Computed values

Within DFT (PBEsol), Al2PAs [Pmc2_1] (at p = 2 GPa) is found to have a frequency of the lowest Γ-point optical mode (negative values denote imaginary frequencies) of 66.83 cm^-1, a mean κ_lat (T = 300 K) of 36.47 W/m-K and an average κL at room temperature (isotopically pure) of 36.47 W/m-K.
Within SevenNet-0+D3(BJ) (machine-learned potential), La2YCu3O6 [C2/m] is found to have a formation energy from the elements of -2.35 eV atom⁻¹.